Computed values

SnS<sub>2</sub> in Fd-3m | r2SCAN | density 4.278 g/cm³ | mean distance to the nearest neighbour 2.577 Å | lattice constant a 10.43 Å | mean distance from the Sn site to its 6 nearest neighbours 2.577 Å; vs experimental value: SnS2 (P-3m1): density 4.3 g/cm³
Zr<sub>3</sub>MoAu<sub>2</sub> in P4/mmm | r2SCAN | density 10.86 g/cm³ | mean distance to the nearest neighbour 2.912 Å | lattice constant a 3.354 Å | lattice constant c 10.38 Å | mean distance from the Au site to its 14 nearest neighbours 3.162 Å
AuInO<sub>2</sub> in R-3m | r2SCAN | density 9.676 g/cm³ | mean distance to the nearest neighbour 2.083 Å | lattice constant a 3.319 Å | lattice constant c 18.55 Å | mean distance from the In site to its 6 nearest neighbours 2.181 Å
MgYAg<sub>2</sub>Si<sub>2</sub> in P-3m1 | r2SCAN | density 5.687 g/cm³ | mean distance to the nearest neighbour 2.670 Å | lattice constant a 4.336 Å | lattice constant c 6.906 Å | mean distance from the Ag site to its 3 nearest neighbours 2.541 Å
CaHgCl<sub>2</sub> in R-3m | r2SCAN | density 3.929 g/cm³ | mean distance to the nearest neighbour 3.045 Å | lattice constant a 4.057 Å | lattice constant c 27.71 Å | mean distance from the Cl site to its 3 nearest neighbours 2.739 Å
Cd<sub>3</sub>MgS<sub>2</sub>Se<sub>2</sub> in P3m1 | r2SCAN | density 4.578 g/cm³ | mean distance to the nearest neighbour 2.560 Å | lattice constant a 4.221 Å | lattice constant c 13.72 Å | mean distance from the Mg site to its 4 nearest neighbours 2.572 Å
Sn<sub>2</sub>Ge<sub>9</sub>Pb in P3m1 | r2SCAN | density 5.774 g/cm³ | mean distance to the nearest neighbour 2.530 Å | lattice constant a 4.199 Å | lattice constant c 20.68 Å | mean distance from the Pb site to its 4 nearest neighbours 2.676 Å
PdB in I4/mmm | r2SCAN | density 7.256 g/cm³ | mean distance to the nearest neighbour 1.918 Å | lattice constant a 3.815 Å | lattice constant c 7.373 Å | mean distance from the Pd site to its 4 nearest neighbours 2.155 Å
In<sub>3</sub>O<sub>4</sub>I in P4/mmm | r2SCAN | density 6.634 g/cm³ | mean distance to the nearest neighbour 2.313 Å | lattice constant a 3.873 Å | lattice constant c 8.935 Å | mean distance from the In site to its first shell of neighbours 2.216 Å
In3GaP4 in P-43m | r2SCAN | density 4.598 g/cm³ | mean distance to the nearest neighbour 2.453 Å | lattice constant a 5.792 Å | mean distance from the P site to its 4 nearest neighbours 2.510 Å
InAlTe<sub>3</sub> in C2/m | r2SCAN+D3(BJ) | density 5.184 g/cm³ | mean distance to the nearest neighbour 2.672 Å | lattice constant a 14.22 Å | lattice constant b 4.178 Å | lattice constant c 11.37 Å | β of the conventional cell 95.69 °
Ge<sub>2</sub>Sn<sub>2</sub>S<sub>3</sub>Se in Pm | PBEsol | density 5.231 g/cm³ | mean distance to the nearest neighbour 2.640 Å | lattice constant a 6.860 Å | lattice constant b 3.936 Å | lattice constant c 6.932 Å | β of the conventional cell 108.9 °
Sr<sub>2</sub>OsH<sub>6</sub> in Fm-3m | r2SCAN | density 5.585 g/cm³ | mean distance to the nearest neighbour 1.941 Å | lattice constant a 7.617 Å | mean distance from Sr to its 12 nearest neighbours 2.699 Å
MgHgZn<sub>2</sub>Te<sub>4</sub> in P3m1 | r2SCAN | density 5.702 g/cm³ | mean distance to the nearest neighbour 2.711 Å | lattice constant a 4.449 Å | lattice constant c 14.72 Å | mean distance from the Te site to its 4 nearest neighbours 2.738 Å
Co<sub>3</sub>Al<sub>2</sub>Ge<sub>2</sub> in Immm | r2SCAN | density 7.037 g/cm³ | mean distance to the nearest neighbour 2.378 Å | lattice constant a 3.862 Å | lattice constant b 3.993 Å | lattice constant c 11.51 Å | mean distance from the Al site to its 12 nearest neighbours 2.632 Å
Ga<sub>7</sub>P<sub>2</sub>As<sub>4</sub>Sb in R3m | r2SCAN | density 5.046 g/cm³ | mean distance to the nearest neighbour 2.429 Å | lattice constant a 4.011 Å | lattice constant c 68.84 Å | mean distance from the Ga site to its 4 nearest neighbours 2.458 Å
SnPo in F-43m | r2SCAN | density 5.623 g/cm³ | mean distance to the nearest neighbour 3.156 Å | lattice constant a 7.288 Å | mean distance from the Sn site to its 4 nearest neighbours 3.156 Å
Mg4Rh3Cu in R-3m | r2SCAN | density 6.620 g/cm³ | mean distance to the nearest neighbour 2.645 Å | lattice constant a 4.373 Å | lattice constant c 21.33 Å | mean distance from the Cu site to its 8 nearest neighbours 2.694 Å
Sn<sub>7</sub>Se<sub>5</sub>Te<sub>2</sub> in R-3m | r2SCAN | density 6.139 g/cm³ | mean distance to the nearest neighbour 3.047 Å | lattice constant a 4.330 Å | lattice constant c 74.02 Å | mean distance from the Sn site to its 6 nearest neighbours 3.060 Å
TaPt<sub>6</sub>Si<sub>4</sub> in P-6m2 | r2SCAN | density 14.63 g/cm³ | mean distance to the nearest neighbour 2.437 Å | lattice constant a 7.252 Å | lattice constant c 3.647 Å | mean distance from the Ta site to its 12 nearest neighbours 2.948 Å
L12 Ni<sub>3</sub>Al, +0.8% (001) biaxial strain | r2SCAN | density 7.644 g/cm³ | mean distance to the nearest neighbour 2.491 Å | shortest distance from Ni to its first shell of neighbours 2.491 Å | longest distance from Ni to its first shell of neighbours 2.513 Å | strain normal to the (001) plane -0.977 %; vs experimental value: unstrained Ni3Al (Pm-3m): density 7.5 g/cm³
KCuSe in Cmcm | r2SCAN | density 2.933 g/cm³ | mean distance to the nearest neighbour 2.589 Å | lattice constant a 6.515 Å | lattice constant b 11.74 Å | lattice constant c 5.379 Å | mean distance from the Se site to its 2 nearest neighbours 2.260 Å
Ba2Mg3Ga in R-3m | PBEsol | density 3.893 g/cm³ | mean distance to the nearest neighbour 3.321 Å | lattice constant a 6.279 Å | lattice constant c 15.64 Å | mean distance from the Ga site to its 6 nearest neighbours 3.175 Å
Zn3CdO4 in Pmmm | HSE06 | density 7.270 g/cm³ | mean distance to the nearest neighbour 2.142 Å | lattice constant a 3.081 Å | lattice constant b 4.431 Å | lattice constant c 6.233 Å | mean distance from the Zn site to its 6 nearest neighbours 2.178 Å